Calculated properties

formula; case; theory; remark; result
thermal ALD, NiCp2/O₂/CH₃OH, Ni on Ni(111); doses: 10 Pa for 2 s then 100 Pa for 10 s then 100 Pa for 10 s, with 5 s purges; a mean-field microkinetic model on optB88-vdW//rev-vdW-DF2 (worse than guessing on published processes); "this model missed its lab check; the model has no sink for the precursor's carbon, so any that stays limits growth; saturation is unsure, as dense layers rebuild the surface; no growth of Ni, with solid C favoured; that may be false, as this functional puts deposition too far uphill; a gap in growth may be false, as a full layer can jam in the model"; net Ni growth per cycle (200 °C) 0.0056 atoms/nm²
thermal ALD of NiSi on Ni/Si-terminated NiSi(111) from Ni(dmap)2, then SiHCl3, then H2; doses: 10 Pa for 2 s then 100 Pa for 10 s then 100 Pa for 10 s, with 5 s purges, dmap: 1-dimethylamino-2-propoxide; a mean-field microkinetic model on r2SCAN+rVV10//rev-vdW-DF2 (worse than guessing on published processes); "this model missed its lab check; the precursor already loosens a ligand as it lands; the model has no sink for the precursor's carbon, so any that stays limits growth; saturation is unsure, as dense layers rebuild the surface; self-limited growth, off the film's composition"; "net Ni growth per cycle (400 °C) 3.0 atoms/nm²; net Si growth per cycle (400 °C) 0.00 atoms/nm²"